monoclinic Al2 O7 Si2 in C2/m, No. 12, p-type transport by r2SCAN + spin-orbit coupling -> thermoelectric power (TEP) at 900 K with doping of 1e+18 per cubic centimetre 885 uV/K, thermoelectric power (TEP) at 900 K with doping of 1e+19 per cubic centimetre 687 uV/K, thermoelectric power (TEP) at 900 K with doping of 1e+20 per cubic centimetre 488 uV/K, thermoelectric power (TEP) at 900 K with doping of 1e+21 per cubic centimetre 290 uV/K